compound & space group & method & remark & nonlinear optical coefficient d33 [pm/V] & nonlinear optical coefficient d31 [pm/V] \\
\hline
BaSrTiO4 & I4mm & r²SCAN & signs depend on the cell's orientation & -1.42 & 0.10 \\